Calculated properties

According to r²SCAN+rVV10, trigonal VIrBa2S6 [P-3m1] has an energy of formation of -1.45 eV per atom. According to rev-vdW-DF2, monoclinic ThYTeBr5 [Pm] has a density of 5.78 g/cm³. According to r2SCAN, cubic IrFe2Ta [F-43m] has a volume of 14.1 Å³ per atom. At the r²SCAN+rVV10 level, cubic Sn2CsI6 [Fd-3m] shows a volume of 54.6 Å³ per atom. According to r²SCANh, trigonal HgGeTeO6 [P312] has an energy of formation of -1.17 eV per atom. According to HSE06, monoclinic TaGaSrO5 [C2/c] has a computed least direct gap of 5.31 eV. According to r2SCAN, Li4TlRuO6 [C2] has a density of 5.80 g/cm³ and a cohesive energy of 4.23 eV/atom. At the r2SCAN level, B20 OsSi (temperature: 300, doping: 20) shows a conductivity mass with 10²⁰ electrons per cm³ at 300 K of 1.74 mₑ, a complexity factor with 10²⁰ electrons per cm³ at 300 K of 11.7, a peak power factor with electrons at 300 K for 10 fs along the best axis of 55.5 μW/(cm K²), a conductivity mass with 10²⁰ holes per cm³ at 300 K of 1.09 mₑ, a complexity factor with 10²⁰ holes per cm³ at 300 K of 5.8 and a peak power factor with holes at 300 K for 10 fs along the best axis of 24.2 μW/(cm K²).